{"formula": "nickel–lead neutral-atom pair in isolation", "case": "lowest electronic state found, head-on collision, vs. center-of-mass energy", "xc": "scalar-relativistic CCSD(T)", "remark": "not checked against measurements; lacks spin-orbit coupling, which matters here; less sure, as one determinant describes the pair poorly", "distance of closest approach (at 30 eV) [Å]": 1.408, "distance of closest approach (at 100 eV) [Å]": 1.144}
{"formula": "cobalt–strontium neutral-atom pair in isolation", "case": "lowest electronic state found, head-on collision, vs. center-of-mass energy", "xc": "scalar-relativistic MP2", "remark": "not checked against measurements", "distance of closest approach (at 100 eV) [Å]": 1.000, "distance of closest approach (at 300 eV) [Å]": 0.798, "distance of closest approach (at 1000 eV) [Å]": 0.588, "distance of closest approach (at 3000 eV) [Å]": 0.4077}
{"formula": "an isolated pair of neutral Cs and Hg atoms", "case": "lowest electronic state found, head-on collision, by centre-of-mass energy", "xc": "scalar-relativistic Hartree-Fock", "remark": "not checked against measurements", "distance of closest approach (at 1 eV) [Å]": 3.003, "distance of closest approach (at 3 eV) [Å]": 2.528, "distance of closest approach (at 10 eV) [Å]": 2.028, "distance of closest approach (at 30 eV) [Å]": 1.658, "distance of closest approach (at 100 eV) [Å]": 1.320, "distance of closest approach (at 300 eV) [Å]": 1.054}
{"formula": "an isolated pair of neutral Rb and Ta atoms", "case": "lowest electronic state found, head-on collision, by centre-of-mass energy", "xc": "scalar-relativistic CCSD(T)", "remark": "not checked against measurements", "distance of closest approach (at 300 eV) [Å]": 0.935, "distance of closest approach (at 1000 eV) [Å]": 0.688}
{"formula": "carbon–zirconium neutral-atom pair in isolation", "case": "lowest electronic state found, head-on collision, vs. center-of-mass energy", "xc": "scalar-relativistic PBE0", "remark": "not checked against measurements", "distance of closest approach (at 1000 eV) [Å]": 0.397, "distance of closest approach (at 3000 eV) [Å]": 0.2514}
{"formula": "phosphorus–ruthenium neutral-atom pair in isolation", "case": "lowest electronic state found, head-on collision, vs. center-of-mass energy", "xc": "scalar-relativistic CCSD(T)", "remark": "not checked against measurements", "distance of closest approach (at 1 eV) [Å]": 1.614, "distance of closest approach (at 3 eV) [Å]": 1.553, "distance of closest approach (at 10 eV) [Å]": 1.419, "distance of closest approach (at 30 eV) [Å]": 1.236, "distance of closest approach (at 100 eV) [Å]": 1.002, "distance of closest approach (at 300 eV) [Å]": 0.775}
{"formula": "an isolated pair of neutral Mo and Xe atoms", "case": "lowest electronic state found, head-on collision, by centre-of-mass energy", "xc": "scalar-relativistic r2SCAN", "remark": "not checked against measurements", "distance of closest approach (at 1 eV) [Å]": 2.541, "distance of closest approach (at 3 eV) [Å]": 2.242, "distance of closest approach (at 10 eV) [Å]": 1.883, "distance of closest approach (at 30 eV) [Å]": 1.584, "distance of closest approach (at 100 eV) [Å]": 1.264, "distance of closest approach (at 300 eV) [Å]": 0.980}
{"formula": "an isolated pair of neutral S and Rb atoms", "case": "lowest electronic state found, head-on collision, by centre-of-mass energy", "xc": "scalar-relativistic MP2", "remark": "not checked against measurements", "distance of closest approach (at 1 eV) [Å]": 2.000, "distance of closest approach (at 3 eV) [Å]": 1.871, "distance of closest approach (at 10 eV) [Å]": 1.629, "distance of closest approach (at 30 eV) [Å]": 1.342, "distance of closest approach (at 100 eV) [Å]": 1.052, "distance of closest approach (at 300 eV) [Å]": 0.776}
{"formula": "homonuclear pair of neutral nitrogen atoms in isolation", "case": "lowest electronic state found, head-on collision, vs. center-of-mass energy", "xc": "scalar-relativistic LDA", "remark": "not checked against measurements", "distance of closest approach (at 1000 eV) [Å]": 0.2182, "distance of closest approach (at 3000 eV) [Å]": 0.1188}
{"formula": "iodine–gold neutral-atom pair in isolation", "case": "lowest electronic state found, head-on collision, vs. center-of-mass energy", "xc": "scalar-relativistic CCSD(T)", "remark": "not checked against measurements", "distance of closest approach (at 1000 eV) [Å]": 0.776, "distance of closest approach (at 3000 eV) [Å]": 0.570}
{"formula": "barium–bismuth neutral-atom pair in isolation", "case": "lowest electronic state found, head-on collision, vs. center-of-mass energy", "xc": "scalar-relativistic PBE0", "remark": "not checked against measurements", "distance of closest approach (at 300 eV) [Å]": 1.070, "distance of closest approach (at 1000 eV) [Å]": 0.798, "distance of closest approach (at 3000 eV) [Å]": 0.584}
{"formula": "an isolated pair of neutral Si and Pb atoms", "case": "lowest electronic state found, head-on collision, by centre-of-mass energy", "xc": "scalar-relativistic CCSD(T)", "remark": "not checked against measurements", "distance of closest approach (at 300 eV) [Å]": 0.837}
{"formula": "oxygen–argon neutral-atom pair in isolation", "case": "lowest electronic state found, head-on collision, vs. center-of-mass energy", "xc": "scalar-relativistic LDA", "remark": "not checked against measurements", "distance of closest approach (at 1 eV) [Å]": 1.448, "distance of closest approach (at 3 eV) [Å]": 1.299, "distance of closest approach (at 10 eV) [Å]": 1.120, "distance of closest approach (at 30 eV) [Å]": 0.944, "distance of closest approach (at 100 eV) [Å]": 0.743, "distance of closest approach (at 300 eV) [Å]": 0.552}
{"formula": "niobium–silver neutral-atom pair in isolation", "case": "lowest electronic state found, head-on collision, vs. center-of-mass energy", "xc": "scalar-relativistic r2SCAN", "remark": "not checked against measurements", "distance of closest approach (at 1 eV) [Å]": 2.032, "distance of closest approach (at 3 eV) [Å]": 1.901, "distance of closest approach (at 10 eV) [Å]": 1.677, "distance of closest approach (at 30 eV) [Å]": 1.432, "distance of closest approach (at 100 eV) [Å]": 1.155, "distance of closest approach (at 300 eV) [Å]": 0.920}
{"formula": "an isolated pair of neutral F and Rh atoms", "case": "lowest electronic state found, head-on collision, by centre-of-mass energy", "xc": "scalar-relativistic ωB97M-V", "remark": "not checked against measurements", "distance of closest approach (at 1000 eV) [Å]": 0.4648, "distance of closest approach (at 3000 eV) [Å]": 0.3035}
{"formula": "fluorine–chromium neutral-atom pair in isolation", "case": "lowest electronic state found, head-on collision, vs. center-of-mass energy", "xc": "scalar-relativistic r2SCAN", "remark": "not checked against measurements", "distance of closest approach (at 1000 eV) [Å]": 0.3868, "distance of closest approach (at 3000 eV) [Å]": 0.2396}
{"formula": "helium–strontium neutral-atom pair in isolation", "case": "lowest electronic state found, head-on collision, vs. center-of-mass energy", "xc": "scalar-relativistic LDA", "remark": "not checked against measurements", "distance of closest approach (at 1 eV) [Å]": 1.919, "distance of closest approach (at 3 eV) [Å]": 1.581, "distance of closest approach (at 10 eV) [Å]": 1.248, "distance of closest approach (at 30 eV) [Å]": 0.941, "distance of closest approach (at 100 eV) [Å]": 0.645, "distance of closest approach (at 300 eV) [Å]": 0.435}
{"formula": "selenium–lanthanum neutral-atom pair in isolation", "case": "lowest electronic state found, head-on collision, vs. center-of-mass energy", "xc": "scalar-relativistic ωB97M-V", "remark": "not checked against measurements", "distance of closest approach (at 1 eV) [Å]": 1.915, "distance of closest approach (at 3 eV) [Å]": 1.857, "distance of closest approach (at 10 eV) [Å]": 1.715, "distance of closest approach (at 30 eV) [Å]": 1.505, "distance of closest approach (at 100 eV) [Å]": 1.210, "distance of closest approach (at 300 eV) [Å]": 0.933}
{"formula": "strontium–tin neutral-atom pair in isolation", "case": "lowest electronic state found, head-on collision, vs. center-of-mass energy", "xc": "scalar-relativistic ωB97M-V", "remark": "not checked against measurements", "distance of closest approach (at 1000 eV) [Å]": 0.692, "distance of closest approach (at 3000 eV) [Å]": 0.4863}
{"formula": "neon–niobium neutral-atom pair in isolation", "case": "lowest electronic state found, head-on collision, vs. center-of-mass energy", "xc": "scalar-relativistic LDA", "remark": "not checked against measurements", "distance of closest approach (at 1000 eV) [Å]": 0.4694, "distance of closest approach (at 3000 eV) [Å]": 0.3069}
{"formula": "an isolated pair of neutral Mg and Ga atoms", "case": "lowest electronic state found, head-on collision, by centre-of-mass energy", "xc": "scalar-relativistic CCSD(T)", "remark": "not checked against measurements", "distance of closest approach (at 1 eV) [Å]": 2.120, "distance of closest approach (at 3 eV) [Å]": 1.877, "distance of closest approach (at 10 eV) [Å]": 1.504, "distance of closest approach (at 30 eV) [Å]": 1.175, "distance of closest approach (at 100 eV) [Å]": 0.891, "distance of closest approach (at 300 eV) [Å]": 0.675}
{"formula": "homonuclear pair of neutral neon atoms in isolation", "case": "lowest electronic state found, head-on collision, vs. center-of-mass energy", "xc": "scalar-relativistic r2SCAN", "remark": "this method missed its lab check on noble gases' repulsion below 80 eV", "distance of closest approach (at 1000 eV) [Å]": 0.3078, "distance of closest approach (at 3000 eV) [Å]": 0.1763}
{"formula": "carbon–rhenium neutral-atom pair in isolation", "case": "lowest electronic state found, head-on collision, vs. center-of-mass energy", "xc": "scalar-relativistic ωB97M-V", "remark": "not checked against measurements", "distance of closest approach (at 300 eV) [Å]": 0.641, "distance of closest approach (at 1000 eV) [Å]": 0.4407, "distance of closest approach (at 3000 eV) [Å]": 0.2933}
{"formula": "boron–titanium neutral-atom pair in isolation", "case": "lowest electronic state found, head-on collision, vs. center-of-mass energy", "xc": "scalar-relativistic Hartree-Fock", "remark": "not checked against measurements", "distance of closest approach (at 3 eV) [Å]": 1.521, "distance of closest approach (at 10 eV) [Å]": 1.188, "distance of closest approach (at 30 eV) [Å]": 0.934, "distance of closest approach (at 100 eV) [Å]": 0.706, "distance of closest approach (at 300 eV) [Å]": 0.4987, "distance of closest approach (at 1000 eV) [Å]": 0.3071}